Crystal & System & Functional & Remark & Result \\
\hline
gaseous V(SH)2 & name: bis(sulfanyl)vanadium & ωB97M-V//ωB97X-D3(BJ) & not checked against measurements; spin-contaminated & vertical ionization energy 8.71 eV \\
gaseous PCl2(SH) & name: dichloro(sulfanyl)phosphine & PBE0-D3(BJ)//ωB97X-D3(BJ) & not checked against measurements & vertical ionization energy 9.67 eV; IP_ad 9.09 eV; AEA 1.48 eV; E(neutral) − E(anion) at the anion's equilibrium geometry 3.34 eV \\
gaseous AlCl(NMe2)2 & name: chlorobis(dimethylamido)aluminium & B2GP-PLYP-D3(BJ)//ωB97X-D3(BJ) & - & vertical ionization energy 8.11 eV \\
gaseous SiMe2(NC4H8) & name: dimethyl(pyrrolidino)silicon & ωB97M-V//ωB97X-D3(BJ) & not checked against measurements & vertical ionization energy 6.28 eV; IP_ad 5.17 eV; EA_v 0.26 eV; AEA 0.92 eV; E(neutral) − E(anion) at the anion's equilibrium geometry 1.67 eV \\
gaseous SiMe3(dmae) & name: (2-dimethylaminoethoxy)trimethylsilane & ωB97M-V//ωB97X-D3(BJ) & not checked against measurements & vertical ionization energy 8.39 eV; IP_ad 7.37 eV \\
gaseous AlI3 & name: aluminium triiodide & CCSD(T)//ωB97X-D3(BJ) & - & vertical ionization energy 9.59 eV; IP_ad 9.40 eV \\
gaseous MoCl4(NCMe)2 & name: bis(acetonitrile)tetrachloromolybdenum & r2SCAN-D4//ωB97X-D3(BJ) & not checked against measurements & vertical ionization energy 7.40 eV; IP_ad 7.16 eV; EA_v 2.03 eV; AEA 2.36 eV; E(neutral) − E(anion) at the anion's equilibrium geometry 2.51 eV \\
gaseous MoO2Cl(NMe2) & name: chloro(dimethylamido)dioxomolybdenum & B2GP-PLYP-D3(BJ)//ωB97X-D3(BJ) & not checked against measurements & vertical ionization energy 9.58 eV; IP_ad 9.07 eV; EA_v 0.28 eV; AEA 1.36 eV; E(neutral) − E(anion) at the anion's equilibrium geometry 2.19 eV \\